Computed values

DFT (r2SCAN) gives tetragonal CaNi2P4 (I4/mmm, no. 139) an elastic tensor component C11 of 220 GPa, an elastic tensor component C12 of 62.2 GPa, an elastic tensor component C13 of 80.4 GPa, an elastic tensor component C33 of 162 GPa, an elastic tensor component C44 of 39.9 GPa and an elastic tensor component C66 of 47.8 GPa.
DFT (r2SCAN) predicts that monoclinic Ba3Zn2Sn4 (C2/m, no. 12) has an elastic tensor component C44 of 27.9 GPa, an elastic tensor component C55 of 26.7 GPa, an elastic tensor component C66 of 32.6 GPa, an elastic tensor component C15 of -4.0 GPa, an elastic tensor component C25 of -4.0 GPa and an elastic tensor component C35 of -8.8 GPa.
DFT (r2SCAN) gives Dy4B4O11F2 (C2/c) an elastic tensor component C44 of 55.8 GPa, an elastic tensor component C55 of 65.7 GPa, an elastic tensor component C66 of 78.9 GPa, an elastic tensor component C15 of -18.8 GPa, an elastic tensor component C25 of -12.5 GPa and an elastic tensor component C35 of 7.0 GPa.
DFT (r2SCAN) gives tetragonal Fe2Pd3Cu (P4/mmm, no. 123) an elastic tensor component C11 of 254 GPa, an elastic tensor component C12 of 109 GPa, an elastic tensor component C13 of 156 GPa, an elastic tensor component C33 of 225 GPa, an elastic tensor component C44 of 88.9 GPa and an elastic tensor component C66 of 40.7 GPa.
DFT (r2SCAN) gives rhombohedral Y3MgRh8 (R3m, no. 160) an elastic tensor component C11 of 263 GPa, an elastic tensor component C12 of 123 GPa, an elastic tensor component C13 of 111 GPa, an elastic tensor component C33 of 277 GPa, an elastic tensor component C44 of 58.9 GPa and an elastic tensor component C14 of -13.9 GPa.
DFT (r2SCAN) gives MoCr4Ga (F-43m) an elastic tensor component C11 of 360 GPa, an elastic tensor component C12 of 180 GPa and an elastic tensor component C44 of 113 GPa.
r2SCAN+rVV10 gives orthorhombic GdSb2 (Cmce, no. 64) an elastic tensor component C11 of 155 GPa, an elastic tensor component C12 of 20.3 GPa, an elastic tensor component C13 of 34.3 GPa, an elastic tensor component C22 of 165 GPa, an elastic tensor component C23 of 36.0 GPa and an elastic tensor component C33 of 91.0 GPa.
r2SCAN+U predicts that monoclinic MgCrF5 (C2/c, no. 15) (remark: elastically unstable) has an elastic tensor component C11 of 212 GPa, an elastic tensor component C12 of 20.7 GPa, an elastic tensor component C13 of 68.3 GPa, an elastic tensor component C22 of 177 GPa, an elastic tensor component C23 of 46.6 GPa and an elastic tensor component C33 of 156 GPa.